Simulation summary

double perovskite MgLa2GeO6, -3% biaxial strain in the (0001) plane; WC; conduction-band effective mass 1.16 mₑ
Tl2SnF2Cl4 in C2/m; rev-vdW-DF2; conduction-band effective mass 0.82 mₑ
CH7N7O4 in Pc, at 1 GPa; HSE06+D3(BJ); conduction-band effective mass 5.33 mₑ
Ga4Al3InAs6Sb2 in Cm, +2.4% uniaxial strain along [100]; PBEsol (remark: doubtful: the gap is so narrow that the bands may be inverted); conduction-band effective mass 0.04 mₑ